According to PET-OMat-S (machine-learned potential), a neutral Al vacancy in RuCoAl in F-43m (24-atom cell, from the pure elements) has an energy of formation of 0.8 eV.
According to r²SCAN, a neutral vacancy on the tellurium sublattice (V_Te) in Ag2Pd5Te in I4mm (32-atom simulation cell, with respect to the elemental phases) has an energy of formation of 2.6 eV.
At the GGA-PBEsol level, a neutral gold antisite on the zinc site (Au_Zn) in AuY2Zn in Fm-3m (32-atom simulation cell, with respect to the elemental phases) shows an energy of formation of -1.1 eV.
At the HSE level, a neutral Si vacancy (site 4 of 5) in Pt2Ni6Ge3Si5 in Pm (32-atom cell, from the pure elements) (remark: doubtful: it includes the strain energy of another functional's geometry) shows an energy of formation of 2.0 eV.
According to rVV10, a neutral vacancy on the tellurium sublattice (V_Te) (site 2 of 2) in MoS2SeTeW in P3m1 (36-atom simulation cell, with respect to the elemental phases) has an energy of formation of 1.3 eV.
At the GGA-PBEsol level, a neutral oxygen interstitial defect (O_i) in AuScSi in P-6m2 (24-atom simulation cell, with respect to the elemental phases) (remark: doubtful: the cell, or its vacuum, may be too small for this result) shows an energy of formation of -3.0 eV.
At the WC level, a neutral vacancy on the antimony sublattice (V_Sb) (next to 4 Al) in Al5In3P6Sb2 in Cm (48-atom simulation cell, with respect to the elemental phases) (remark: doubtful: it includes the strain energy of another functional's geometry) shows an energy of formation of 1.4 eV.
According to HSE, a neutral oxygen interstitial defect (O_i) in Cu7Pt5 in C2/m (36-atom simulation cell, Pt-rich chemical potentials) (remark: doubtful: it includes the strain energy of another functional's geometry) has an energy of formation of 1.5 eV.
According to GGA-PBEsol, a neutral oxygen interstitial defect (O_i) in CuSc4Zr in P4/mmm (24-atom simulation cell, with respect to the elemental phases) has an energy of formation of -6.2 eV.
At the LDA level, a neutral Cd-on-Te antisite in Cd3S2Te in P63mc (48-atom cell, from the pure elements) (remark: doubtful: it includes the strain energy of another functional's geometry) shows an energy of formation of 2.6 eV.
At the r²SCAN level, a neutral palladium antisite on the copper site (Pd_Cu) in Cu2HfPd5 in C2/m (32-atom simulation cell, with respect to the elemental phases) shows an energy of formation of 0.3 eV.
At the r²SCAN+rVV10 level, a neutral Ir-on-Al antisite (site 1 of 2) in ZrTiFe2Ir2Al2 in P-4m2 (32-atom cell, from the pure elements) (remark: doubtful) shows an energy of formation of 2.3 eV.
At the PET-OMAD-S (machine-learned potential) level, a neutral Sn-on-In antisite (site 1 of 4) in Au5Ag3In6Sn2 in Pmm2 (32-atom cell, from the pure elements) shows an energy of formation of 0.0 eV.
At the r²SCAN+D4 level, a neutral copper antisite on the gold site (Cu_Au) (10-fold site) in Au10CaCu2 in P-1 (26-atom simulation cell, with respect to the elemental phases) shows an energy of formation of -0.2 eV.
At the HSE level, a neutral Fe vacancy in FeIr6Pt in P4/mmm (32-atom cell, from the pure elements) (remark: doubtful: it includes the strain energy of another functional's geometry) shows an energy of formation of 3.6 eV.
At the rev-vdW-DF2 level, a neutral calcium antisite on the platinum site (Ca_Pt) in Ca2P3Pd2Pt2 in I-4m2 (36-atom simulation cell, with respect to the elemental phases) (remark: doubtful: it includes the strain energy of another functional's geometry) shows an energy of formation of 0.9 eV.
At the GGA-PBEsol level, a neutral manganese antisite on the ruthenium site (Mn_Ru) in AsMnRu2 in P4/mmm (32-atom simulation cell, with respect to the elemental phases) shows an energy of formation of 0.1 eV.
At the TM level, a neutral vacancy on the hafnium sublattice (V_Hf) (site 4 of 4) in CHf4N4Nb in R3m (30-atom simulation cell, with respect to the elemental phases) (remark: doubtful: it includes the strain energy of another functional's geometry) shows an energy of formation of 2.5 eV.
According to HSE, a neutral vacancy on the hafnium sublattice (V_Hf) in Al3Ge2Hf3Pt in P31m (27-atom simulation cell, with respect to the elemental phases) (remark: doubtful: it includes the strain energy of another functional's geometry) has an energy of formation of 1.4 eV.
According to SCAN+rVV10, a neutral Al vacancy in YAu2Al2 in I4/mmm (25-atom cell, from the pure elements) (remark: doubtful: it includes the strain energy of another functional's geometry) has an energy of formation of 2.4 eV.
According to LDA, a neutral germanium antisite on the nickel site (Ge_Ni) (13-fold site) in dinickel germanide (Ni2Ge) in P-62m (27-atom simulation cell, Ge-rich chemical potentials) (remark: doubtful: it includes the strain energy of another functional's geometry) has an energy of formation of 0.5 eV.
According to HSE, a neutral vacancy on the platinum sublattice (V_Pt) (5-fold site) in LuPt2Si2 in P4/nmm (30-atom simulation cell, with respect to the elemental phases) (remark: doubtful: it includes the strain energy of another functional's geometry) has an energy of formation of 3.4 eV.
According to r²SCAN+SOC, a neutral vacancy on the gold sublattice (V_Au) (site 2 of 3) in Au5Hf3 in P4/mmm (32-atom simulation cell, Au-rich chemical potentials) (remark: doubtful: it includes the strain energy of another functional's geometry) has an energy of formation of 1.6 eV.
According to PET-MAD-S 1.6 (machine-learned potential), a neutral hafnium antisite on the titanium site (Hf_Ti) in Hf2N5Ti2V in R-3m (40-atom simulation cell, with respect to the elemental phases) has an energy of formation of 0.1 eV.
At the SevenNet-l3i5 (machine-learned potential) level, a neutral vacancy on the gallium sublattice (V_Ga) in CoGaMnNb in F-43m (32-atom simulation cell, with respect to the elemental phases) shows an energy of formation of 2.3 eV.
At the r²SCAN-L level, a neutral tin antisite on the palladium site (Sn_Pd) in Pd2SnSr5 in Fmmm (32-atom simulation cell, with respect to the elemental phases) (remark: doubtful: it includes the strain energy of another functional's geometry) shows an energy of formation of -0.3 eV.
At the vdW-DF level, a neutral vacancy on the platinum sublattice (V_Pt) (next to 6 In, 4 Pd and 2 Pt) in InPdPt in C2/m (36-atom simulation cell, with respect to the elemental phases) (remark: doubtful: it includes the strain energy of another functional's geometry) shows an energy of formation of 0.7 eV.
At the rVV10 level, a neutral tellurium antisite on the selenium site (Te_Se) (site 6 of 7) in Pt3Se7TeZr in P3m1 (36-atom simulation cell, with respect to the elemental phases) shows an energy of formation of 0.7 eV.
At the MACE-MPA-0 (machine-learned potential) level, a neutral vacancy on the germanium sublattice (v_Ge) (next to 3 Ge, 2 Si, 2 Ti and 3 V) in Ge4Si4Ti3V in C2 (36-atom simulation cell, with respect to the elemental phases) shows an energy of formation of 1.3 eV.
According to SevenNet-l3i5 (machine-learned potential), a neutral vacancy on the fluorine sublattice (V_F) in silver(III) fluoride (AgF3) in Im-3 (32-atom simulation cell, F-rich chemical potentials) (remark: doubtful) has an energy of formation of 0.8 eV.
According to r²SCAN, a neutral vacancy on the indium sublattice (V_In) (site 5 of 5) in ordered InAs0.75Sb0.25 in P1 (32-atom simulation cell, with respect to the elemental phases) (remark: doubtful) has an energy of formation of 3.8 eV.
At the r²SCAN level, a neutral vacancy on the niobium sublattice (V_Nb) (site 3 of 3) in Nb5Ta2 in I4/mmm (35-atom simulation cell, Nb-rich chemical potentials) shows an energy of formation of 2.9 eV.